Computed values

compound  symmetry  system  method  remark  net magnetic moment of the simulation cell (spin only) [μB]  highest spin magnetic moment among all atomic sites [μB]
Cd3Hg2S5  R3m  neutral Cd vacancy (site 3 of 3), 30-atom cell  r2SCAN+D4  doubtful: the moment doesn't fit the electron count, so bands are partly filled on this k-mesh  0.689  0.124
MgZnCl4  No. 12  bismuth substituting for magnesium, under +1.6% of biaxial strain in the (100) plane ({0001} on the underlying hexagonal axes), 1 in 6  PBE+D3(BJ)  -  1  0.291
cadmium metastannate  No. 12  neutral missing cadmium atom, 30-atom cell  WC  -  2  0.423
HgMnTe2  No. 115  indium substituting for mercury, 1 in 8  LDA  doubtful  0.001  4.337
Mg4SiGe  No. 123  bismuth substituting for magnesium, 1 in 16  PBEsol  doubtful  0.001  0.000
BeSO4  I-4  neutral F interstitial, 30-atom cell  PBEsol+D3  -  1  0.210
Na6AsPS8  No. 81  neutral arsenic on the sulfur site (next to 1 P), 32-atom cell  LDA  -  1  0.255
Mg5ZnO6  No. 10  phosphorus substituting for oxygen (site 1 of 4), 1 in 12  PBE+D3(BJ)  doubtful: the moment doesn't fit the electron count, so bands are partly filled on this k-mesh  0.737  0.365